DFT results

Calculations on hexagonal WS2 (space group P6_3/mmc) (2H phase, stretched in the [2-1-10] direction, transverse and shear stresses relaxed) with r2SCAN+rVV10 yield a transverse strain (along [0001], at 15% tensile strain) of -2.6 %.
Calculations on monoclinic Ni3Sn4 (space group C2/m) (Ni3Sn4-type structure, b < c < a setting, β = 105°, uniaxial tension along [001], all other stress components relaxed) with DFT-r2SCAN yield a transverse strain (along [010], at 11.2% tensile strain) of -4.9 % and a transverse strain (along [010], at 12.5% tensile strain) of -3.8 %.
With DFT-r2SCAN, we obtain for an ordered alloy with Sn substituting for 1 of 16 Mo atoms in Mo (space group Im-3m) (neutral Mo15Sn supercell, space group Pm-3m, uniaxial tension along [100], transverse stresses relaxed) a transverse strain (along [010], at 1% tensile strain) of -0.3 %, a transverse strain (along [010], at 2.5% tensile strain) of -0.7 %, a transverse strain (along [010], at 5% tensile strain) of -1.4 %, a transverse strain (along [010], at 7.5% tensile strain) of -2.1 %, a transverse strain (along [010], at 10% tensile strain) of -2.8 % and a transverse strain (along [010], at 12.5% tensile strain) of -3.7 %.
Calculations on cubic NaCl (space group Fm-3m) (under uniaxial tension along [111], all other stress components relaxed) with DFT-r2SCAN yield a transverse strain (perpendicular to the load and to [1-10], at 15% tensile strain) of -2.9 %, a transverse strain (perpendicular to the load and to [1-10], at 17.5% tensile strain) of -3.1 % and a transverse strain (perpendicular to the load and to [1-10], at 20% tensile strain) of -3.3 %.
Calculations on IrAl3 (space group P63/mmc) (Na3As-type structure, in tension along [0001], other stresses relaxed) with DFT-r2SCAN yield a transverse strain (perpendicular to the load and to [2-1-10], at 15% tensile strain) of -1.3 % and a transverse strain (perpendicular to the load and to [2-1-10], at 17.5% tensile strain) of -1.4 %.
Calculations on cubic Mo3Al (space group Pm-3n) (Cr3Si-type, uniaxial tension along [100], other stress components relaxed) with DFT-r2SCAN yield a transverse strain (along [010], at 15% tensile strain) of -2.5 % and a transverse strain (along [010], at 17.5% tensile strain) of -2.9 %.
With DFT-r2SCAN, we obtain for trigonal Ni2Al3 (space group P-3m1) (D5_13, tensile loading in the [2-1-10] direction under uniaxial stress) (remark: past the first instability in r2SCAN) a transverse strain (perpendicular to the load and to [01-10], at 17.5% tensile strain) of -2.0 %, a transverse strain (perpendicular to the load and to [01-10], at 20% tensile strain) of -2.2 %, a transverse strain (perpendicular to the load and to [01-10], at 22.5% tensile strain) of -2.4 %, a transverse strain (perpendicular to the load and to [01-10], at 25% tensile strain) of -2.6 % and a transverse strain (perpendicular to the load and to [01-10], at 27.5% tensile strain) of -2.9 %.
With DFT-r2SCAN, we obtain for cubic KTaO3 (space group Pm-3m) (cubic perovskite, uniaxial tension along [110], lateral stresses relaxed) (remark: run without spin, though a magnetic state lies lower at the highest stress; past the first instability in r2SCAN) a transverse strain (perpendicular to the load and to [001], at 15% tensile strain) of -4.3 %, a transverse strain (perpendicular to the load and to [001], at 17.5% tensile strain) of -4.6 %, a transverse strain (perpendicular to the load and to [001], at 20% tensile strain) of -4.8 %, a transverse strain (perpendicular to the load and to [001], at 22.5% tensile strain) of -4.9 %, a transverse strain (perpendicular to the load and to [001], at 25% tensile strain) of -4.9 % and a transverse strain (perpendicular to the load and to [001], at 27.5% tensile strain) of -4.9 %.
With DFT-r2SCAN, we obtain for ZnO (space group P63mc) (wurtzite structure, under a constant hydrostatic pressure of 4 GPa, in tension along [0001], other stresses relaxed, stress and strain counted from the hydrostatic state) a transverse strain (along [2-1-10], at 15% tensile strain) of -4.4 %, a transverse strain (along [2-1-10], at 17.5% tensile strain) of -4.8 %, a transverse strain (along [2-1-10], at 18.8% tensile strain) of -4.7 %, a transverse strain (along [2-1-10], at 20% tensile strain) of -4.6 %, a transverse strain (along [2-1-10], at 21.2% tensile strain) of -4.2 % and a transverse strain (along [2-1-10], at 22.5% tensile strain) of 0.5 %.
With DFT-r2SCAN, we obtain for orthorhombic TiSi2 (space group Cmcm) (C49, axes ordered a < c < b, [100] uniaxial tension, transverse and shear stresses relaxed) a transverse strain (perpendicular to the load and to [010], at 1% tensile strain) of -0.3 %, a transverse strain (perpendicular to the load and to [010], at 2.5% tensile strain) of -0.7 %, a transverse strain (perpendicular to the load and to [010], at 5% tensile strain) of -1.3 %, a transverse strain (perpendicular to the load and to [010], at 7.5% tensile strain) of -2.0 %, a transverse strain (perpendicular to the load and to [010], at 10% tensile strain) of -2.6 % and a transverse strain (perpendicular to the load and to [010], at 12.5% tensile strain) of -3.3 %.
With DFT-r2SCAN, we obtain for an ordered alloy with Nb on 1 of 16 W sites in W (space group Im-3m) (neutral W15Nb cell of symmetry Pm-3m, in tension along [100], other stresses relaxed) a transverse strain (along [010], at 15% tensile strain) of -4.3 %, a transverse strain (along [010], at 17.5% tensile strain) of -5.1 %, a transverse strain (along [010], at 18.8% tensile strain) of -5.6 % and a transverse strain (along [010], at 20% tensile strain) of -6.0 %.